Simulation summary

* orthorhombic K3Ir(CN)6 (Pbcn), 193Ir nuclear gamma resonance (NGR) spectrum: r2SCAN quadrupole splitting (Ir) -0.41 mm/s, field gradient Vzz (Ir) -2.67 ×10²¹ V/m², field gradient's asymmetry (Ir) 0.17